Simulation summary

| formula | system | functional | remark | ETS − E(separated reactants) [eV] | activation barrier from the adsorbed state [eV] | increase in TS energy caused by the inhibitor, relative to the uninhibited surface, each at its best site [eV] | ΔEr for forming the adsorbed products from the non-interacting reactants [eV] |
|---|---|---|---|---|---|---|---|
| methylated amorphous SiO2 (a model of SiOCH), with 2.8 Si-CH3 and 1.4 OH per nm² | reaction O-H* + Ru(tmm)(CO)3 → O-Ru(CO)3(tmm·H)* (Ru(tmm)(CO)3 = tricarbonyl(trimethylenemethane)ruthenium) at a full inhibitor layer of methanesulfonic acid (bound by MeSO3H + OH* → CH3SO3* + H2O; 0.7 per nm²), 1.45 nm² cell | optB88-vdW//r2SCAN+rVV10 | not checked against measurements; one patch of a glass that a learned potential made; the slab may have a lower form | 1.79 | 2.43 | 1.56 | 0.76 |